Q: What does optB86b-vdW give for trilayer WS2–MoS2–WS2 stacked AbA–BcB–CaC from the bottom up (sites labeled bottom to top, uppercase for anions and lowercase for cations, strained to the same lattice parameter) (remark: not checked against measurements)?
A: The valence band maximum relative to the vacuum above is -5.527 eV and the conduction band minimum relative to the vacuum above is -4.407 eV.

Task: estimate the scalar-relativistic CCSD(T) result for the aluminum–argon neutral-atom pair in isolation (pair energy minus the sum of the isolated-atom energies, lowest state found) (remark: not checked against measurements; less sure, as one determinant describes the pair poorly).
Answer: interaction energy (0.3 Å apart) 2109.2 eV

Q: What does r2SCAN+rVV10 give for wurtzite GaN with Sc on 25% of the cation sites ((0001) film at -3% biaxial strain, one quasi-random Ga36Sc12N48 cell)?
A: The density is 5.559 g/cm³, the effective polar phonon frequency (perpendicular to c) is 573 cm-1 and the effective polar phonon frequency (along c) is 533 cm-1.

Task: estimate the RPBE//rev-vdW-DF2 result for the conversion of adsorbed CH2C(C)O and adsorbed oxygen into adsorbed CHC(C)O and adsorbed OH on Mo(110).
Answer: activation barrier from the separately adsorbed reactants 1.90 eV

Q: What does scalar-relativistic r2SCAN give for the molybdenum–tellurium neutral-atom pair in isolation (lowest electronic state obtained, classical binary collision, repulsive part of the potential only, energy in the centre-of-mass frame) (remark: not checked against measurements)?
A: The momentum-transfer cross section (at 100 eV) is 5.57 Å², the momentum-transfer cross section (at 300 eV) is 3.50 Å², the momentum-transfer cross section (at 1000 eV) is 1.91 Å² and the momentum-transfer cross section (at 3000 eV) is 1.04 Å².

Q: What does ωB97M-V/C-PCM//B3LYP-D4 give for Si–N bond cleavage by HF together with H3O⁺ in the silicon nitride cluster model Si(OH)F2-NHSiH3 in aqueous solution (microsolvated by 3 additional H2O, c(preassociated etchant) = 1 mol/L, associative path) (remark: this method missed its lab check; ωB97M-V's Si-N barriers are far below those from measured etch rates)?
A: The Gibbs energy barrier at 25 °C (largest rise from the reactants or any minimum reached first) is 54.5 kJ/mol and the log10 of the Eyring rate per bond in s⁻¹ (25 °C, 1 mol/L of preassociated etchant) is 3.3.

Q: What does HSE06 give for tantalum in an interstitial position in 4H-SiC (total magnetic moment 1 μB for q = 0 and 0 μB for q = -1)?
A: The mass-weighted displacement ΔQ between the charge states (0/-1) is 1.03 amu^½ Å and the largest displacement of an atom between the charge states (0/-1) is 0.09 Å.

Task: estimate the rev-vdW-DF2 result for the elementary step MoO(NH)* → Mo(NH)* + O* on β-Mo2N(001) (Mo/N termination) (remark: this method puts whole depositions too far uphill; the program warned about an electronic state).
Answer: reaction energy (each species adsorbed separately) 1.60 eV

Q: What does r2SCAN-D4//ωB97X-D3(BJ) give for gaseous CuCl(CNMe) (name: chloro(methyl isocyanide)copper) (remark: not checked against measurements; the double hybrid and the other functionals disagree)?
A: The vertical ionization energy is 8.89 eV and the adiabatic ionization energy is 8.88 eV.

Task: estimate the r2SCAN+rVV10 result for Me2S2 adsorbed on bare Cu(111) (molecularly adsorbed at 1.14 per nm²) (remark: at best metastable, as a reacted form is lower in r2SCAN+rVV10).
Answer: net Bader charge on the adsorbate 0.08 e and work function change on adsorption -1.56 eV

Task: estimate the r2SCAN result for an In atom (with a share of the trapped electrons; neighbours O at 2.10, 2.13 and 2.23 Å; nearest metal Zn at 2.61 Å; 4.19 Å from the defect) at an O vacancy holding one H (charge -1; as H on metal; the missing O was bonded to 3 In and 1 Zn; nearest metals In at 2.2 Å, In at 2.2 Å, Zn at 2.3 Å, In at 2.3 Å and Ga at 3.2 Å) in amorphous oxide with a metal composition of In:Ga:Zn = 4:2:3 (remark: a learned potential made the glass; it may ionize in a larger cell; metals trap two of the electrons, and in HSE06 such forms are almost never as stable as charge +1).
Answer: gain of s electrons in the atom's sphere (relative to the same atom without the defect) 0.15

Task: estimate the LAK on r2SCAN geometries result for an O atom (neighbours Ga at 1.88 Å (which has 4 O), Ga at 1.89 Å (4 O), Ga at 2.30 Å (4 O); 5.26 Å from the defect) at an O vacancy holding one H (charge 0; as H on metal; the missing O was bonded to 1 Ga and 3 Zn; nearest metals Zn at 1.5 Å, Ga at 2.1 Å, Zn at 2.6 Å, Zn at 3.1 Å and Ga at 3.2 Å) in amorphous oxide with a metal composition of In:Ga:Zn = 1:3:6 (remark: a learned potential made the glass; this form is never the stable one in HSE06).
Answer: net s spin on the atom (in its PAW sphere) 0.009 electrons and net p spin on the atom (in its PAW sphere) 0.087 electrons

Task: estimate the HSE06 result for a near-interface C dangling bond backed by three Si, SiO2 on 4H-SiC(1-100) (distance 0.4 Å from interface 1 into 4H-SiC) (remark: one site in one model; this method failed its lab check).
Answer: effective correlation energy U (charge 0) 2.13 eV

Q: What does rev-vdW-DF2//r2SCAN+rVV10 give for Mo(C6H6)2 adsorbed on a full inhibitor layer of butanethiol (bound by BuSH → C4H9* + S* + ½ H2; 2.7 per nm²), less one molecule per cell, on clean W(110) (cell footprint 1.48 nm²) (remark: not checked against measurements; a structure isn't fully relaxed; the inhibitors move aside, over an unknown barrier)?
A: The molecular adsorption energy (negative if bound) is -2.42 eV.

Q: What does HSE06 + Boltzmann transport with a constant relaxation time give for orthorhombic NiScSi3 (space group Cmmm) (r²SCAN meta-GGA geometry, axes labelled b, a, c from longest to shortest) (remark: the same calculation in r2SCAN missed its lab check on Hall coefficients for a constant mean free path; a component's sign depends on the scattering that is assumed; so anisotropic that a polycrystal's value can lie far from the mean)?
A: The ordinary weak-field Hall coefficient at 295 K (negative if electron-like) (field along a) is 0.285 ×10⁻¹⁰ m³/C, the ordinary weak-field Hall coefficient at 295 K (negative if electron-like) (field along b) is 2.29 ×10⁻¹⁰ m³/C, the ordinary weak-field Hall coefficient at 295 K (negative if electron-like) (field along c) is 0.909 ×10⁻¹⁰ m³/C and the ordinary weak-field Hall coefficient at 295 K (negative if electron-like) (averaged over directions) is 1.16 ×10⁻¹⁰ m³/C.

Task: estimate the transition-state theory on optB88-vdW//r2SCAN+rVV10 result for the reaction [Cl]* + Ru(EtCp)2 → EtCp* + [Cl]Ru(EtCp) (Ru(EtCp)2 = bis(ethylcyclopentadienyl)ruthenium) at a full inhibitor layer of chlorotrimethylsilane (bound by SiMe3Cl → SiC3H9* + Cl*; 2.2 per nm²) on bare TiN(100) slab (A = 1.78 nm², P = 10 Pa) (remark: not checked against measurements; from a constrained structure, not a true saddle; the reference layer relaxed to a lower form; with estimated vibrations).
Answer: Arrhenius activation energy of the reaction from the adsorbed state (250 °C) 3.33 eV, log10 of the rate constant of the reaction from the adsorbed state in s⁻¹ (250 °C) -18.6 and log10 of the reaction probability per collision (250 °C) -36.9

Task: estimate the r2SCAN + SOC result for HfMoSi (space group Pnma) (r2SCAN structure, axes b < a < c).
Answer: mean Fermi velocity 3.97 ×10⁵ m/s

Q: What does LC-ωPBE-D3(BJ)/SMD//B3LYP-D4 give for the aqueous cleavage of the In-N bond of [In(OH)3-NH2]⁻ (a cluster model of InN in an alkali) by acid hydrolysis with H3O⁺ (reactants plus 3 explicit H2O, etchant conc. 1 M, hydrolysis route) (remark: this method missed its lab check; includes the metal's uptake of water; the metal may hold too few waters)?
A: The Gibbs energy of the reactant complex relative to the separated reactants (25 °C) is -113.5 kJ/mol, the Gibbs energy of the transition state relative to the separated reactants (In-N breaks, 25 °C) is -69.0 kJ/mol and the Gibbs energy of the product complex relative to the separated reactants (25 °C) is -98.0 kJ/mol.

Task: estimate the ωB97M-V//ωB97X-D3(BJ) result for the gas-phase protolysis Ru(EtCp)(dmpd) + HCl → Ru(EtCp)Cl + Hdmpd (Hdmpd: 2,4-dimethyl-1,3-pentadiene, dmpd: 2,4-dimethylpentadienyl) (remark: this method missed its lab check on transition metals' reaction enthalpies).
Answer: reaction enthalpy at 298 K 108.1 kJ/mol, Gibbs energy of reaction at 100 °C and 1 bar 73.5 kJ/mol, Gibbs energy of reaction at 200 °C and 1 bar 64.9 kJ/mol, Gibbs energy of reaction at 300 °C and 1 bar 56.7 kJ/mol and Gibbs energy of reaction at 400 °C and 1 bar 48.8 kJ/mol

Task: estimate the transition-state theory on r2SCAN+rVV10 result for a single He atom on pristine freestanding graphene (remark: not checked against measurements; rough, by a factor of ten or more; no tunnelling).
Answer: log10 of the rate of crossing the barrier through the sheet in s⁻¹ (per opening, from the gas at 1 bar, 25 °C) -172.4, log10 of the prefactor for crossing the barrier through the sheet in s⁻¹ (per opening, from the gas at 1 bar, 25 °C) 3.2, log10 of the rate of crossing the barrier through the sheet in s⁻¹ (per opening, from the gas at 1 bar, 400 °C) -72.8 and log10 of the prefactor for crossing the barrier through the sheet in s⁻¹ (per opening, from the gas at 1 bar, 400 °C) 5.0

Task: estimate the HSE06 on r2SCAN+rVV10 geometries result for tetragonal HfO2 in P42/nmc with V at 12.5% of the cation sites and cation vacancies at 3.12% of the cation sites for charge neutrality (unstressed, disorder represented by a single Hf27V4O64 quasirandom cell) (remark: not checked against measurements; the tetragonal cell is distorted, and is tetragonal only on average).
Answer: calculated band gap (counting any defect levels) 3.44 eV

Q: What does HSE06 on r2SCAN geometries give for an O atom (bonded to 3 In and 1 Ga; to 2 In and 1 Ga without the defect; 2.97 Å from the defect) at an O vacancy holding two H (charge +2; as one H on metal and a hydroxyl; the missing O was bonded to 1 In, 1 Ga and 1 Zn; nearest metals Zn at 1.7 Å, Ga at 2.0 Å, In at 2.8 Å, Zn at 3.3 Å and Zn at 3.3 Å) in amorphous oxide with a metal composition of In:Ga:Zn = 5:1:6 (remark: such values missed their lab check; a learned potential made the glass)?
A: The quadrupole coupling C_Q of ¹⁷O is -4.30 MHz.

Q: What does r2SCAN + transition-state theory with r2SCAN vibrations give for hexagonal WAl5 (space group P6_322) (Al excess of 0.2 at.%) (remark: this method missed its lab check on diffusion in compounds; a lower path may exist)?
A: The Arrhenius activation energy at 300 °C of the net-transport (not tracer) diffusivity of whole formula units (in the basal plane) is 5.17 eV, the log10 of the net-transport (not tracer) diffusivity of whole formula units in cm²/s at 100 °C (in the basal plane) is -71.2, the log10 of the net-transport (not tracer) diffusivity of whole formula units in cm²/s at 300 °C (in the basal plane) is -46.8, the log10 of the net-transport (not tracer) diffusivity of whole formula units in cm²/s at 400 °C (in the basal plane) is -40.1, the prefactor of the net-transport (not tracer) diffusivity of whole formula units (in the basal plane) is 0.04 cm²/s and the activation volume of the net-transport (not tracer) diffusivity of whole formula units (in the basal plane) is 1.07 atomic volumes.

Task: estimate the HSE06 (relaxed in HSE06) result for O-site vacancy in amorphous quaternary In–Ga–Zn–O, In:Ga:Zn = 1:2:1 (171-atom supercell, sample 1, EF at the CBM, referenced to ½O2) (remark: a learned potential made the glass; not checked against measurements).
Answer: formation energy at the most stable site (charge +2) 2.45 eV and formation energy at the most stable site (charge 0) 2.69 eV

Q: What does binary-encounter-Bethe (BEB) theory on Hartree-Fock orbitals with an ωB97M-V threshold give for gaseous MoCl2(OEt) (name: dichloro(ethoxo)molybdenum) (remark: not checked against measurements; Hartree-Fock's electronic state may differ from DFT's)?
A: The electron-impact ionization rate coefficient (Maxwellian electrons, kT = 2 eV) is 3e-16 m³/s, the electron-impact ionization rate coefficient (Maxwellian electrons, kT = 3 eV) is 2.7e-15 m³/s, the electron-impact ionization rate coefficient (Maxwellian electrons, kT = 5 eV) is 1.9e-14 m³/s and the electron-impact ionization rate coefficient (Maxwellian electrons, kT = 10 eV) is 1.1e-13 m³/s.

Task: estimate the RPBE//r2SCAN+rVV10 result for the reaction BCl2* → BCl* + Cl* (decomposition of an adsorbed fragment; the group's Cl moves to a surface Ge atom that is two bonds from its site, and its B atom bonds to a surface Ge atom that is two bonds from its site) at the two atoms of one dimer (Ge-BCl2 and Ge-Cl) on otherwise adsorbate-free Ge(001)-(2×1) (cell cross-section 2.56 nm² parallel to the surface) (remark: r2SCAN+rVV10 missed its lab check on barriers).
Answer: activation barrier 1.27 eV and reverse barrier 0.46 eV

Task: estimate the HSE06 ΔSCF on r2SCAN+rVV10 geometries result for a C atom (bonded to H, O and 2 C) of intact adsorbed iPrOH on fluorinated monoclinic HfO2(-111), with 18.3 F per nm² (coverage 0.76 per nm²) (remark: its lab check passed, but had no case like this; the surface is metastable, as it has a lower form; a bond of the surface opens).
Answer: core-level C 1s binding energy (from the vacuum level of the adsorbate-free surface, calibrated to one measured line) 292.98 eV

Q: What does PBE0-D3(BJ)//ωB97X-D3(BJ) give for gaseous SiClBr2 (name: dibromochlorosilyl radical) (remark: not checked against measurements)?
A: The vertical ionization energy is 8.87 eV, the vertical electron affinity is 1.99 eV, the adiabatic electron affinity is 2.93 eV and the anion vertical detachment energy is 3.67 eV.

Q: What does HSE06 on r2SCAN+rVV10 geometries give for a vacuum-separated Hf0.5Zr0.5O2 (100) slab containing 6 cation layers and constructed from the monoclinic structure (space group P21/c) (Hf/Zr in alternate layers, double-sided adsorption, 1 NH3 per side, cell area 27 Å²) (remark: not checked against measurements)?
A: The surface energy (mean of both faces, relative to the crystal and free NH3 at 0 K) is 0.91 J/m2, the energy relative to the bulk monoclinic (P21/c) phase and free NH3 at 0 K is 259.7 meV per cation and the energy change from the bare film (per NH3 taken up, negative if favorable) is -1.378 eV.

Q: What does r2SCAN give for an O atom (bonded to 1 Ga and 3 Zn at 1.87 to 2.11 Å) in a-GaZnO (Ga:Zn = 1:1) (defect-free, melt-quenched sample 2) (remark: such values missed their lab check; a learned potential made the glass; the sign means little, as η is near 1)?
A: The quadrupole coupling C_Q of ¹⁷O is 3.87 MHz and the field-gradient asymmetry η is 0.95.

Q: What does LDA give for the layered Ruddlesden-Popper perovskite Sr5Ti4O13 ((001) film at 0% biaxial strain, space group Ccce, the ideal Ruddlesden-Popper cell's axes a ≤ b, single domain at 0 K and fixed strain) (remark: the same calculation in r2SCAN+rVV10 missed its lab check; functionals disagree on whether it's polar)?
A: The lowest principal static permittivity is 44.3, the middle principal static permittivity is 269 and the highest principal static permittivity is 306.

Task: estimate the PBEsol + defect scattering theory result for a substitutional bismuth atom in cubic Ta (space group Im-3m).
Answer: residual resistivity in the dilute limit 7.05 μΩ cm per at.%